Simulation summary

SnGeSeTe monolayer of the SnS structure type whose top side carries Ge and Se and whose bottom side carries Sn and Te, uniform polarization reversal at fixed lattice
functional: LDA
remark: not checked against measurements; the gap closes away from the polar form, so it's sensitive to the k-mesh
activation barrier for polarization switching: 106.64 meV per 4-atom cell